1. Mo(110), with half a layer of O in threefold hollows (2×1), N atom (in C6H18HfN3; bonded to 2 C and Hf, and to Mo of the surface) of reacted Hf(NMe2)4 (split into C6H18HfN3 (on Mo and O) and C2H6N (on Mo)), coverage 0.89 per nm²: r2SCAN ΔSCF on r2SCAN+rVV10 geometries (remark: its lab check passed, but had no case like this; other products may be lower) nitrogen 1s electron binding energy below the Fermi level after calibration against a single experimental peak 398.22 eV
2. a-Al2O3 (7.2 F/nm²), N atom (bonded to N and O) of intact adsorbed N2O, surface concentration Γ = 0.90 nm⁻²: r2SCAN ΔSCF on r2SCAN+rVV10 geometries (remark: its lab check passed, but had no case like this; one small patch, and a learned potential made the glass; the surface is metastable, as it has a lower form; less sure, as electrons probably drifted into a level that the hole pulls down) N 1s core-level binding energy (CLBE, from the surface's pre-adsorption vacuum level, aligned to one measured peak) 412.94 eV
3. amorphous SiO2 surface with OH at an areal density of 4.1 nm⁻², N atom (in C5H15N2Si; bonded to 2 C and Si) of the adsorbed product of the step O-H* + SiMe2(NMe2)2 → O-SiMe(NMe2)2* + CH4, surface concentration Γ = 0.69 nm⁻²: HSE06 ΔSCF on r2SCAN+rVV10 geometries (remark: its lab check passed, but had no case like this; one small patch, and a learned potential made the glass; the surface is metastable, as it has a lower form; the product may have lower forms) N 1s core-level binding energy (CLBE, from the surface's pre-adsorption vacuum level, aligned to one measured peak) 403.97 eV
4. gaseous ethylenediamine, N atom (bonded to 2 H and C; N-C 1.46 Å), one molecule in free space: r2SCAN ΔSCF on r2SCAN+rVV10 geometries EB(N 1s) (E_vac = 0, calibrated to one experimental line) 404.51 eV, nitrogen 1s core-electron binding energy shift (ΔCEBE) from N bonded to 3 H in gaseous NH3 -1.01 eV, initial-state component of the N 1s binding energy shift with respect to N coordinated by 3 H atoms in gaseous NH3 -0.28 eV, N 1s BE shift due to final-state effects, referenced to N with 3 bonded H neighbors in NH3 vapor -0.73 eV
5. bare CoSi2(111), ending in a Si-Co-Si trilayer, N atom (bonded to 2 H and N) of intact adsorbed N2H4, coverage 0.91 per nm²: RPBE ΔSCF on r2SCAN+rVV10 geometries (remark: its lab check passed, but had no case like this) nitrogen 1s electron binding energy below the Fermi level after calibration against a single experimental peak 399.83 eV
6. F–Si(100)(2×1) with one Si–F bond per dimer atom, N atom (bonded to 2 C, and to Si of the surface) of intact adsorbed pyridine, surface concentration Γ = 0.85 nm⁻²: HSE06 ΔSCF on r2SCAN+rVV10 geometries (remark: at best metastable, as a reacted form is lower; less sure, as electrons probably drifted into a level that the hole pulls down) N 1s core-level binding energy (CLBE, from the surface's pre-adsorption vacuum level, aligned to one measured peak) 406.81 eV
7. gaseous tetrakis(diethylamido)zirconium (Zr(NEt2)4), N atom (bonded to 2 C and Zr; one of 4 alike), one molecule in free space: r2SCAN ΔSCF on r2SCAN+rVV10 geometries (remark: its lab check passed, but lacked some of these elements) EB(N 1s) (E_vac = 0, calibrated to one experimental line) 402.49 eV, nitrogen 1s core-electron binding energy shift (ΔCEBE) from N bonded to 3 H in gaseous NH3 -3.03 eV, initial-state component of the N 1s binding energy shift with respect to N coordinated by 3 H atoms in gaseous NH3 -0.53 eV, N 1s BE shift due to final-state effects, referenced to N with 3 bonded H neighbors in NH3 vapor -2.50 eV
8. clean (111) surface of iridium, N atom (bonded to 3 F, and to Ir of the surface) of intact adsorbed NF3, surface concentration Γ = 0.98 nm⁻²: r2SCAN ΔSCF on r2SCAN+rVV10 geometries (remark: its lab check passed, but had no case like this; at best metastable, as a reacted form is lower) nitrogen 1s electron binding energy below the Fermi level after calibration against a single experimental peak 405.07 eV
9. amorphous HfO2 surface with OH at an areal density of 6.7 nm⁻², N atom (bonded to 3 C, and to Hf of the surface) of intact adsorbed NEt3, surface concentration Γ = 0.84 nm⁻²: r2SCAN ΔSCF on r2SCAN+rVV10 geometries (remark: its lab check passed, but had no case like this; one small patch, and a learned potential made the glass) N 1s core-level binding energy (CLBE, from the surface's pre-adsorption vacuum level, aligned to one measured peak) 403.90 eV
10. pristine AlN (10-10) facet, surface N atom (bonded to 3 Al, and to Zr of the adsorbate; level with the adsorbate-free surface's top heavy atom; one of 2 alike) beside intact adsorbed ZrCl4, surface concentration Γ = 1.08 nm⁻²: PBEsol ΔSCF on r2SCAN+rVV10 geometries (remark: its lab check passed, but had no case like this) N 1s core-level binding energy (CLBE, from the surface's pre-adsorption vacuum level, aligned to one measured peak) 401.67 eV, ΔEB(N 1s) relative to the substrate line 0.31 eV
11. clean (0001) surface of ruthenium, N atom (bonded to H, and to 3 Ru of the surface) of intact adsorbed NH, surface concentration Γ = 0.99 nm⁻²: r2SCAN ΔSCF on r2SCAN+rVV10 geometries nitrogen 1s electron binding energy below the Fermi level after calibration against a single experimental peak 397.62 eV
12. bare cubic TaN(100), distorted, N atom (bonded to 2 C, and to Ta of the surface) of intact adsorbed pyridine, coverage 0.65 per nm²: RPBE ΔSCF on r2SCAN+rVV10 geometries (remark: its lab check passed, but had no case like this; the thin slab distorts; the surface is metastable, as it has a lower form; the slab is probably too thin, so it may be 0.4 eV off) nitrogen 1s electron binding energy below the Fermi level after calibration against a single experimental peak 398.30 eV, ΔEB(N 1s) relative to the substrate line -0.15 eV
13. amorphous Si3N4 with 4.3 NH2 and 4.3 NH per nm², surface N atom (bonded to H and Si, and to Si of the adsorbate; 1.1 Å below the adsorbate-free surface's top heavy atom) beside intact adsorbed SiCl4, coverage 0.86 per nm²: HSE06 ΔSCF on r2SCAN+rVV10 geometries (remark: its lab check passed, but had no case like this; one small patch, and a learned potential made the glass; the surface is metastable, as it has a lower form; a bond of the surface opens) N 1s core-level binding energy (CLBE, from the surface's pre-adsorption vacuum level, aligned to one measured peak) 401.69 eV, ΔEB(N 1s) relative to the substrate line 0.62 eV
14. GaN(0001), with H on three in four of the top Ga atoms, surface N atom (bonded to 4 Ga; 0.8 Å below the surface's top heavy atom; N-Ga 1.88 to 1.99 Å; one of 9 alike): PBEsol ΔSCF on r2SCAN+rVV10 geometries (remark: its lab check passed, but had no case like this; the slab has an unscreened polarization field) EB(N 1s) (E_vac = 0, calibrated to one experimental line) 402.97 eV
15. stack of ZrO2 (monoclinic, (010) orientation) between TiN(001) electrodes with its oxygen content raised by 5.5 atoms/nm², N atom (bonded to 1 C at 1.34 Å and 4 Ti at 2.06 to 2.20 Å; bonded to the added C; in the electrode's outer plane) at C on O's site (0.8 Å outside the electrode's outer plane) in a stack: LAK ΔSCF on r2SCAN geometries (remark: atoms' shifts narrowly missed their lab check; one small model of the interface; includes a wider rearrangement of the stack; atoms move off their sites) N 1s CEBE (zero at EF, scale calibrated to one measured line) 397.46 eV, N 1s binding energy shift with respect to the average peak position within the electrode without the defect 0.34 eV
16. amorphous HfO2 between TiN(001) electrodes, N atom (bonded to 5 Ti at 2.12 to 2.23 Å and 1 Hf at 2.16 Å; 2.9 Å from the defect's centre; in the electrode's outer plane) at an N vacancy (in the electrode's outer plane) in a stack: PBEsol ΔSCF on r2SCAN geometries (remark: atoms' shifts narrowly missed their lab check; one small model of the interface; the stack has a lower, rebuilt form) N 1s CEBE (zero at EF, scale calibrated to one measured line) 397.65 eV, N 1s binding energy shift with respect to the average peak position within the electrode without the defect 0.29 eV, N 1s binding energy shift due to initial-state effects, relative to the line averaged over the electrode interior before the defect is introduced 0.17 eV, core-hole relaxation part of the N 1s chemical shift with respect to the average line inside the electrode in the pristine structure 0.12 eV
17. pristine TiN (100) facet, N atom (in C9H17HfN2; bonded to 2 C and Hf, and to Ti of the surface; one of 2 alike) of the adsorbed product of the step HfCp(NMe2)3 → Hf(C5H5)(NMe2)2* + NMe2*, surface concentration Γ = 0.86 nm⁻²: r2SCAN ΔSCF on r2SCAN+rVV10 geometries (remark: its lab check passed, but had no case like this; the program warned about the relaxation's electronic state; the product may have lower forms; the hole is probably overscreened in this small cell) nitrogen 1s electron binding energy below the Fermi level after calibration against a single experimental peak 399.24 eV, ΔEB(N 1s) relative to the substrate line 2.02 eV, final-state (screening) contribution to the N 1s binding energy shift from the substrate line 1.08 eV
18. pristine monoclinic ZrO2(-111), N atom (in C6H18N3Zr; bonded to 2 C and Zr) of reacted Zr(NMe2)4 (split into C6H18N3Zr (on O and Zr) and C2H6N (on Zr)), surface concentration Γ = 0.75 nm⁻²: HSE06 ΔSCF on r2SCAN+rVV10 geometries (remark: its lab check passed, but had no case like this; other products may be lower) N 1s core-level binding energy (CLBE, from the surface's pre-adsorption vacuum level, aligned to one measured peak) 402.86 eV
19. clean (110) surface of tungsten, N atom (bonded to 2 C and Hf, and to W of the surface; one of 3 alike) of intact adsorbed Hf(NMe2)4, surface concentration Γ = 0.88 nm⁻²: RPBE ΔSCF on r2SCAN+rVV10 geometries (remark: its lab check passed, but had no case like this; at best metastable, as a reacted form is lower) nitrogen 1s electron binding energy below the Fermi level after calibration against a single experimental peak 398.74 eV
20. gaseous N,N'-dimethyl-2,4-pentanediimine (enamine) (Hnacnac), N atom (bonded to H and 2 C; donating an H bond to N), isolated molecule: RPBE ΔSCF on r2SCAN+rVV10 geometries EB(N 1s) (E_vac = 0, calibrated to one experimental line) 404.30 eV, nitrogen 1s core-electron binding energy shift (ΔCEBE) from N bonded to 3 H in gaseous NH3 -1.22 eV
21. pristine MgO (100) facet, N atom (bonded to 2 C and Hf, and to Mg of the surface; N-C 1.46 Å, N-Hf 2.07 Å, N-surface Mg 2.42 Å) of intact adsorbed Hf(NMe2)4, surface concentration Γ = 0.71 nm⁻²: HSE06 ΔSCF on r2SCAN+rVV10 geometries (remark: its lab check passed, but had no case like this) N 1s core-level binding energy (CLBE, from the surface's pre-adsorption vacuum level, aligned to one measured peak) 402.82 eV
22. TaN–monoclinic HfO2–TaN junction with all three layers (001)-oriented, N atom (bonded to 5 Ta at 2.03 to 2.15 Å; 4.3 Å into the electrode from the electrode's outer plane) in a stack: LAK ΔSCF on r2SCAN geometries (remark: atoms' shifts narrowly missed their lab check; one small model of the interface; the stack has a lower, rebuilt form) N 1s CEBE (zero at EF, scale calibrated to one measured line) 397.34 eV, N 1s core-level shift relative to the mean binding energy inside the electrode -0.29 eV
23. gaseous tris(dimethylamido)aluminium dimer ([Al(NMe2)3]2), N atom (bonded to 2 C and Al; one of 4 alike), isolated molecule: PBEsol ΔSCF on r2SCAN+rVV10 geometries (remark: its lab check passed, but lacked some of these elements) EB(N 1s) (E_vac = 0, calibrated to one experimental line) 403.14 eV, nitrogen 1s core-electron binding energy shift (ΔCEBE) from N bonded to 3 H in gaseous NH3 -2.38 eV
24. gaseous benzotriazole, N atom (bonded to H, C and N), isolated molecule: RPBE ΔSCF on r2SCAN+rVV10 geometries EB(N 1s) (E_vac = 0, calibrated to one experimental line) 406.78 eV, nitrogen 1s core-electron binding energy shift (ΔCEBE) from N bonded to 3 H in gaseous NH3 1.26 eV
25. gaseous (tert-butylimido)tris(diethylamido)niobium (Nb(NtBu)(NEt2)3), N atom (bonded to 2 C and Nb; one of 3 alike), isolated molecule: PBEsol ΔSCF on r2SCAN+rVV10 geometries (remark: its lab check passed, but lacked some of these elements) EB(N 1s) (E_vac = 0, calibrated to one experimental line) 402.78 eV, nitrogen 1s core-electron binding energy shift (ΔCEBE) from N bonded to 3 H in gaseous NH3 -2.74 eV